DFT results

* Pd5Ga4O16 (C2/m): r²SCAN incompressibility 64 GPa
* tetragonal Ba5Pd4S (P-4m2): r²SCAN incompressibility 34 GPa
* rhombohedral TiB2O5 (R3m): r2SCAN+U incompressibility 162 GPa
* LiCu2VO4 (I-42m): r2SCAN+U incompressibility 97 GPa